DFT results

Within LAK on r2SCAN geometries, a Ga atom (neighbours O at 1.86, 1.91 and 1.96 Å; nearest metal In at 3.08 Å; 1.82 Å from the defect) with the most spin in its sphere at an O vacancy with one H 3.7 Å away (charge 0; as H on metal; the missing O was bonded to 3 Ga; the metals nearest to the vacant site are Ga at 1.8 Å, Ga at 1.9 Å, In at 2.7 Å, Ga at 2.9 Å and Ga at 3.8 Å) in amorphous In-Ga mixed oxide with a molar In-to-Ga ratio of 1:2 (remark: not checked against measurements; a learned potential made the glass; the isotropic part lacks core polarization; this form is never the stable one in HSE06) is found to have an isotropic average Tr(A)/3 of the ⁶⁹Ga hyperfine tensor of 2719 MHz, a gallium-69 principal hyperfine value of least magnitude of 2650 MHz, an intermediate-magnitude ⁶⁹Ga A-tensor principal component of 2651 MHz and a principal ⁶⁹Ga hyperfine coupling constant of largest magnitude of 2855 MHz. Within HSE06 on r2SCAN geometries, a Ga atom (neighbours O at 1.80, 1.83, 1.86 and 1.87 Å; nearest metal Ga at 3.04 Å; 3.36 Å from the defect) at an O vacancy holding one H (charge 0; as H on metal; the missing O was bonded to 2 Ga and 1 Zn; nearest metals Ga at 1.6 Å, Zn at 2.1 Å, Ga at 2.8 Å, Ga at 3.1 Å and Ga at 3.2 Å) in amorphous Ga-Zn oxide (Ga:Zn = 5:1) (remark: not checked against measurements; a learned potential made the glass; this method's Ga and In couplings were 30 to 70% too small in two measured radicals; the isotropic part lacks core polarization; this form is never the stable one in HSE06) is found to have an isotropic average Tr(A)/3 of the ⁶⁹Ga hyperfine tensor of 100 MHz, a gallium-69 principal hyperfine value of least magnitude of 96.0 MHz, an intermediate-magnitude ⁶⁹Ga A-tensor principal component of 96.0 MHz and a principal ⁶⁹Ga hyperfine coupling constant of largest magnitude of 108 MHz. Within DFT (r2SCAN), a Ga atom (neighbours O at 1.83, 1.84, 1.85 and 1.92 Å; nearest metal Ga at 2.82 Å; 7.32 Å from the defect) at an O vacancy holding one H (charge 0; as H on metal; the missing O was bonded to 3 Ga; nearest metals Ga at 1.8 Å, Ga at 2.3 Å, Ga at 2.8 Å, Ga at 3.1 Å and Ga at 3.6 Å) in amorphous Ga2O3 (remark: not checked against measurements; a learned potential made the glass; this method's Ga and In couplings were 30 to 70% too small in two measured radicals; the isotropic part lacks core polarization; this form is never the stable one in HSE06) is found to have an isotropic average Tr(A)/3 of the ⁶⁹Ga hyperfine tensor of 70.3 MHz, a gallium-69 principal hyperfine value of least magnitude of 68.9 MHz, an intermediate-magnitude ⁶⁹Ga A-tensor principal component of 69.1 MHz and a principal ⁶⁹Ga hyperfine coupling constant of largest magnitude of 73.1 MHz. A Ga atom (neighbours O at 1.79, 1.85 and 1.96 Å; nearest metal Zn at 2.88 Å; 1.83 Å from the defect) with the most spin in its sphere at an O vacancy with one H 3.8 Å away (charge 0; as H on metal; the missing O was bonded to 2 In and 1 Zn; the metals nearest to the vacant site are Zn at 1.6 Å, Ga at 1.8 Å, Zn at 2.2 Å, Zn at 3.1 Å and In at 3.1 Å) in amorphous 2:1:2 indium-gallium-zinc oxide was studied in DFT (r2SCAN) (remark: not checked against measurements; a learned potential made the glass; this method's Ga and In couplings were 30 to 70% too small in two measured radicals; the isotropic part lacks core polarization; this form is never the stable one in HSE06), where its isotropic average Tr(A)/3 of the ⁶⁹Ga hyperfine tensor equals 1465 MHz, its gallium-69 principal hyperfine value of least magnitude equals 1401 MHz, its intermediate-magnitude ⁶⁹Ga A-tensor principal component equals 1408 MHz and its principal ⁶⁹Ga hyperfine coupling constant of largest magnitude equals 1587 MHz. Within LAK on r2SCAN geometries, a Ga atom (neighbours O at 1.81, 1.88, 1.88 and 1.89 Å; nearest metal Ga at 2.88 Å; 2.05 Å from the defect) at an O vacancy (charge +1; the missing O was bonded to 2 Ga and 2 Zn; nearest metals Zn at 1.8 Å, Zn at 1.8 Å, Ga at 2.1 Å, Ga at 2.4 Å and Ga at 3.5 Å) in amorphous Ga-Zn mixed oxide with a molar Ga-to-Zn ratio of 2:1 (remark: not checked against measurements; a learned potential made the glass; the isotropic part lacks core polarization; this form is never the stable one in HSE06) is found to have an isotropic average Tr(A)/3 of the ⁶⁹Ga hyperfine tensor of 35.0 MHz, a gallium-69 principal hyperfine value of least magnitude of 30.5 MHz, an intermediate-magnitude ⁶⁹Ga A-tensor principal component of 31.6 MHz and a principal ⁶⁹Ga hyperfine coupling constant of largest magnitude of 42.8 MHz. Within DFT (r2SCAN), a Ga atom (neighbours O at 1.84, 1.84 and 1.87 Å; nearest metal Ga at 3.02 Å; 2.84 Å from the defect) with the most spin in its sphere at an O vacancy holding one H (charge 0; as H on metal; the missing O was bonded to 2 Ga and 2 Zn; nearest metals Zn at 1.8 Å, Ga at 2.1 Å, Zn at 2.6 Å, Ga at 2.8 Å and Zn at 3.1 Å) in amorphous Ga-Zn oxide (Ga:Zn = 1:1) (remark: not checked against measurements; a learned potential made the glass; it may ionize in a larger cell; this method's Ga and In couplings were 30 to 70% too small in two measured radicals; the isotropic part lacks core polarization; this form is never the stable one in HSE06) is found to have an isotropic average Tr(A)/3 of the ⁶⁹Ga hyperfine tensor of 2422 MHz, a gallium-69 principal hyperfine value of least magnitude of 2367 MHz, an intermediate-magnitude ⁶⁹Ga A-tensor principal component of 2368 MHz and a principal ⁶⁹Ga hyperfine coupling constant of largest magnitude of 2530 MHz. Within DFT (r2SCAN), a Ga atom (neighbours O at 1.85, 1.85 and 1.88 Å; nearest metal Zn at 2.69 Å; 1.83 Å from the defect) with the most spin in its sphere at an O vacancy holding one H (charge 0; as H on metal; the missing O was bonded to 1 Ga and 3 Zn; nearest metals Zn at 1.6 Å, Ga at 1.8 Å, Zn at 2.2 Å, Zn at 2.7 Å and Zn at 3.5 Å) in amorphous In-Ga-Zn oxide (In:Ga:Zn = 1:3:6) (remark: not checked against measurements; a learned potential made the glass; this method's Ga and In couplings were 30 to 70% too small in two measured radicals; the isotropic part lacks core polarization; this form is never the stable one in HSE06) is found to have an isotropic average Tr(A)/3 of the ⁶⁹Ga hyperfine tensor of 1458 MHz, a gallium-69 principal hyperfine value of least magnitude of 1392 MHz, an intermediate-magnitude ⁶⁹Ga A-tensor principal component of 1397 MHz and a principal ⁶⁹Ga hyperfine coupling constant of largest magnitude of 1585 MHz. The metal with the most spin at an O vacancy holding one H (charge 0; with one electron trapped on metals) in amorphous form of InGaZnO4 was studied in HSE06 on r2SCAN geometries (remark: not checked against measurements; a learned potential made the glass; this method's Ga and In couplings were 30 to 70% too small in two measured radicals; the isotropic part lacks core polarization; such forms are almost never the stable ones; most sites may ionize in a larger cell; some sites aren't minima in HSE06; some sites have a separate and much higher structure than the next lower charge's), where its mean isotropic ⁶⁹Ga hyperfine coupling constant over 9 sites where that is Ga equals 2558 MHz, its minimum Fermi contact coupling A_iso of ⁶⁹Ga over the 9 sites where that is Ga equals 932 MHz, its maximum isotropic hyperfine coupling constant of ⁶⁹Ga over 9 sites where that is Ga equals 3691 MHz and its ⁶⁹Ga isotropic hyperfine constant a_iso, 1σ over 9 sites where that metal is Ga equals 848 MHz.